DFT results

- MgCd5Se2Te4 (P3m1): HISS computed widest gap near the Fermi level 1.633 eV, computed gap between filled and empty levels 1.633 eV
- triclinic H4Al2Si2O9 (P1, triclinic), two-dimensional crystal, 2 layers: r2SCAN+D3(BJ) cleavage energy 0.86 J/m2
- (010) wolframite indium orthoniobate surface, 5.8 Å film: HSE06 computed band gap 4.70 eV
- (11-20) rhombohedral In4GaAsSb4 surface (R3m, rhombohedral), 6.7 Å film: HSE06 electron affinity 4.29 eV
- CaF2-type cobalt disilicide, In-for-Co substitution, 1 in 16: BEEF-vdW substitution energy 4.06 eV
- trigonal Ga4Al2As3Sb3 (P3m1, trigonal): HSE12s computed widest gap near the Fermi level 0.388 eV, computed gap between filled and empty levels 0.388 eV
- AcAt3 (P63/m), (0001) surface, 4.9 Å film: PBEsol ionization potential 6.37 eV
- monoclinic MgIrZn (C2/m, monoclinic), neutral Mg-on-Zn antisite, 36-atom cell: LDA density of states within about 0.4 eV of the Fermi level 0.536 states/eV per atom